Simulation summary

## CuO (P42/mmc), -1.2% biaxial strain in the (001) plane
PBEsol results
mean density of states in a window of roughly ±0.2 eV centred on EF: 0.552 states/eV per atom
mean Fermi velocity ⟨vF⟩: 3.038 10⁵ m/s
E(ε) − E(0): 2.168 meV/atom
mean in-plane stress σ∥ (positive = tensile): -2.370 GPa